{"compound": "rhombohedral TiW6", "space_group": "R-3m", "system": "neutral missing Ti atom (V_Ti), 28 atoms per supercell", "method": "GGA-PBEsol", "DOS within ~0.4 eV of E_F [states/eV per atom]": 0.564}
{"compound": "AlSeO4F", "space_group": "P-1", "system": "neutral F vacancy, 28-atom cell", "method": "r²SCAN+D3(BJ)-ATM", "total spin moment per cell [μ_B]": 1}
{"compound": "triclinic Ba4Sn2Bi5", "space_group": "P-1", "system": "neutral O interstitial (O_i), 33-site supercell, all Δμ = 0 relative to the elemental phases", "method": "SOGGA11", "remark": "doubtful: it includes the strain energy of another functional's geometry", "formation energy E_f [eV]": -1.99}
{"compound": "orthorhombic TiAg4", "space_group": "Immm", "method": "GGA-PBEsol", "remark": "doubtful: it relaxed to a cell whose proportions differ from the given one's by over 8%", "volume per atom [Å³/atom]": 16.4}
{"compound": "Zr5NO2", "space_group": "C2/c", "system": "(100) surface, 10.1 Å film", "method": "HSE", "calculated band gap [eV]": 0.00}
{"compound": "trigonal AcHgO6I", "space_group": "P312", "system": "neutral Cu interstitial (Cu_i), 27 atoms per supercell", "method": "r²SCAN", "calculated largest eigenvalue gap in the neighborhood of the Fermi level [eV]": 0.925, "calculated HOMO-LUMO gap [eV]": 0.000}
{"compound": "ThCr2Si2-type BaRu2As2(101) slab", "system": "3.9 Å thick layer", "method": "r²SCAN", "surface energy γ [J m⁻²]": 1.30}
{"compound": "orthorhombic Ga2Al3P4As(010) slab", "space_group": "Imm2", "system": "7.8 Å thick layer", "method": "GGA-PBEsol", "surface energy γ [J m⁻²]": 0.90}
{"compound": "Pd3In", "space_group": "P63/mmc", "system": "neutral In-on-Pd antisite, 24-atom cell, Pd-rich", "method": "PET-OMat-S (machine-learned potential)", "formation energy E_f [eV]": 1.45}
{"compound": "orthorhombic MnV2WO8", "space_group": "Cmmm", "method": "r²SCAN", "magnetic moment [μB/atom]": 0.58}
{"compound": "Au2Ag7InSn2", "space_group": "Amm2", "method": "vdW-DF3-opt1", "DOS within ~0.4 eV of E_F [states/eV per atom]": 0.305}
{"compound": "KOsOCl4", "space_group": "P-1", "method": "DFT-LDA", "DOS within ~0.4 eV of E_F [states/eV per atom]": 0.684, "maximum site-projected spin moment [μ_B]": 0.000}